w-AlN, defect pair of a substitutional Y impurity at the Al site and a N vacancy, charge +2, spin 1/2, about Cs symmetry, nucleus: Al with 4 N at 1.86 to 1.91 Å, 2.92 Å from the atom with the most spin, mean of 2 alike / HSE (remark: the isotropic part lacks core polarization) / principal ²⁷Al hyperfine value (smallest in size): 7.82 MHz / principal ²⁷Al hyperfine value (middle in size): 7.86 MHz / principal ²⁷Al hyperfine value (largest in size): 9.90 MHz
gas-phase dissociative ionization e⁻ + SbH2(NEt2) → SbH2⁺ + NEt2 + 2 e⁻ / PBE0-D3(BJ)//ωB97X-D3(BJ) (remark: not checked against measurements) / thermochemical threshold energy at 0 K: 10.62 eV
splitting of surface-bound TiBr4 into surface-bound TiBr3 and one bromine adatom on the Si termination of C54-TiSi2(111) precovered with CH3 at an areal density of 8.8 nm⁻², 1.36 nm² cell / harmonic transition-state theory on optB88-vdW//rev-vdW-DF2 (remark: the same calculation in rev-vdW-DF2 missed its lab check on clean surfaces' barriers; the surface itself rearranges; the layer rearranges into a higher form than its reference, and a lower one may exist; may include a further rebuilding of the surface; may be too fast, as any rise to the separated fragments isn't counted) / log10 of the forward rate constant in s⁻¹ (200 °C): -4.8 / log10 of the forward rate constant in s⁻¹ (300 °C): -1.9 / log10 of the forward rate constant in s⁻¹ (400 °C): 0.1 / log10 of the reaction probability per collision from the gas (300 °C, if the layer doesn't block it): -12.8
α-cristobalite SiO2(101) slab bearing 4.9 single silanols (≡Si-OH) per square nanometer of surface, band of the antisymmetric Si-C stretch of CH3 bonded to Si (mixed with the rock of CH3 bonded to Si; 2 modes per cell) at the reacting site before the step O-SiMe3* + AlCl3 → O-AlCl2* + SiMe3Cl (earlier: SiMe3(NMe2) binds at O-H and loses NMe2 as HNMe2), 1.6 nm² cell / GGA-PBEsol (remark: not checked against measurements; less sure, as it couples to atoms that were held; rough, from few k-points) / infrared intensity (per cell, summed over both in-plane directions): 140 km/mol
hydroxylated (001) face of anatase-phase TiO2 bearing 4.7 terminal OH groups per square nanometer, surface O atom (bonded to Ti; accepting an H bond from N, accepting an H bond from O; 0.3 Å below the adsorbate-free surface's top heavy atom) beside reacted Zr(NMe2)4 (turned into C8H26N4Zr (with H2 from the slab, on O)), coverage 0.78 per nm² / HSE06 ΔSCF on r²SCAN+rVV10 geometries (remark: its lab check passed, but had no case like this; the real surface's full reconstruction is left out; other products may be lower) / core-level O 1s binding energy (from the vacuum level of the adsorbate-free surface, calibrated to one measured line): 535.03 eV / core-level O 1s binding-energy shift (relative to the substrate's own line): -0.73 eV
ScF3(100) at its fivefold site, ligand transfer F* + AlCl2(CH3) → Cl* + AlFCl(CH3), which hands Cl to a top Sc atom (originally bonded to 5 F), 1.62 nm² cell / HSE06-D3(BJ)//r²SCAN+rVV10 (remark: r2SCAN+rVV10 missed its lab check on barriers; no saddle was found) / activation barrier (from the adsorbed state): 2.70 eV
gas-phase protolysis MoO2(acac)2 + CH3OH → MoO2(CH3O)(acac) + Hacac, Hacac: acetylacetone (enol), acac: acetylacetonate / ωB97X-D3(BJ) / activation entropy at 298 K and 1 bar (from separated reactants, singlet path): -174.6 J/(mol K) / zero-point contribution to the activation enthalpy (from separated reactants, singlet path): -4.3 kJ/mol
a-In–Ga–Zn–O with cation ratio In:Ga:Zn = 1:4:1, O atom (bonded to 1 In and 2 Ga; 3.70 Å from the defect) at interstitial H (charge -1; as a hydroxyl; nearest metals Ga at 2.5 Å, Ga at 2.6 Å, In at 2.8 Å, Ga at 2.8 Å and Ga at 3.6 Å) / r²SCAN (remark: not checked against measurements; a learned potential made the glass; metals trap two of the electrons, and in HSE06 such forms are almost never as stable as charge +1; without the cell's charged background, about 0.2 eV higher per unit of positive charge; with the core hole its sign may differ) / initial-state O 1s binding-energy shift (relative to its element's mean in the defect-free film): -0.14 eV / initial-state O 1s binding-energy shift (relative to the same atom without the defect): 0.08 eV
β-Ga2O3 (010) surface without adsorbates, N atom (bonded to 2 H and C, and to Ga of the surface; donating an H bond to O) of intact adsorbed aniline, coverage 0.73 per nm² / PBEsol ΔSCF on r²SCAN+rVV10 geometries (remark: its lab check passed, but had no case like this; the surface is metastable, as it has a lower form) / core-level N 1s binding energy (from the vacuum level of the adsorbate-free surface, calibrated to one measured line): 406.14 eV
monoclinic HfO2 in P21/c, Ti on Hf's site next to interstitial H, net spin 1 μB at charge -2 and 2 μB at charge -3 / HSE06 + one-dimensional multiphonon theory (remark: the pair isn't bound at some charges; such values missed their lab check badly, and real capture can be far faster) / direct multiphonon capture cross-section at 300 K (electron capture at charge -2): 9.9e-21 cm² / direct multiphonon capture cross-section at 150 K (electron capture at charge -2): 1.5e-22 cm² / direct multiphonon capture cross-section at 450 K (electron capture at charge -2): 9.6e-20 cm² / direct multiphonon capture coefficient at 300 K (electron capture at charge -2): 9.3e-14 cm³/s / activation energy of the capture cross-section near 300 K (electron capture at charge -2): 0.16 eV
4H-SiC in P63mc, C on Si's site next to P on Si's site, on the quasi-cubic site of Si and the quasi-cubic site of Si, net spin 1 μB at charge 0 and 0 μB at charge -1 / HISS (remark: one charge is never the lowest (negative U); from an extrapolated curve; such barriers missed their lab check, and real ones can be far lower) / classical capture barrier from the configuration-coordinate curves (hole capture at charge -1): 1.48 eV
alpha-Al2O3 in R-3c, #167, defect pair of a substitutional Cl impurity at the O site and a substitutional Y impurity at the Al site, charge +1, atom: Cl with 3 Al at 2.14 to 2.24 Å, 1 Y at 2.54 Å and 6 O at 2.69 to 2.76 Å, part of the defect / r²SCAN ΔSCF (remark: such values missed their lab check, which had only other elements) / core-level Cl 2p binding-energy shift (relative to Cl on O's site at charge +1): -0.27 eV / initial-state part of the Cl 2p shift (relative to Cl on O's site at charge +1): -0.25 eV / final-state (screening) part of the Cl 2p shift (relative to Cl on O's site at charge +1): -0.02 eV
hydroxyl-terminated bixbyite Y2O3(111) with 3.1 bridging OH groups per square nanometer, Al atom (in C2H6Al; bonded to 2 C, and to 2 O of the surface) of the adsorbed product of the step O-H* + AlMe3 → O-AlMe2* + CH4, coverage 0.52 per nm² / r²SCAN on r²SCAN+rVV10 geometries (remark: the product may have lower forms) / Bader charge of Al (ground state): 2.37 e / Bader charge of Al (with the core hole, counting its charge): 2.59 e / adsorbate's gain of Bader electrons with the core hole (which overstates the charge transfer): 0.27
zincblende GaSb, Ga vacancy, net spin 1 μB at charge -2 and 0 μB at charge -3 / DD-r²SCAN (remark: depends on the cell's size; from an extrapolated curve; such barriers missed their lab check, and real ones can be far lower) / classical capture barrier from the configuration-coordinate curves (hole capture at charge -3): 1.13 eV
the gas-phase protolysis RuF5 + HCOOH → Ru(HCOO)F4 + HF / transition-state theory with Eckart tunneling on ωB97M-V//ωB97X-D3(BJ) (remark: this method missed its lab check on rates; overstated, as the saddle lies below the reactants) / log10 of the reaction probability per collision (100 °C, high-pressure limit): 0.0 / log10 of the reaction probability per collision (200 °C, high-pressure limit): -0.1 / log10 of the reaction probability per collision (300 °C, high-pressure limit): -0.6 / log10 of the reaction probability per collision (400 °C, high-pressure limit): -1.2
β-Si3N4(0001) with 6.0 NH2 and 6.0 NH per nm², N atom (in a molecule with no bond to the surface; bonded to 2 C and Ta; one of 3 alike) of intact adsorbed Ta(NtBu)(NEt2)3, coverage 0.67 per nm² / HSE06 ΔSCF on r²SCAN+rVV10 geometries (remark: not checked against measurements) / core-level N 1s binding-energy shift (relative to N bonded to 2 C and Ta in gaseous Ta(NtBu)(NEt2)3): -0.76 eV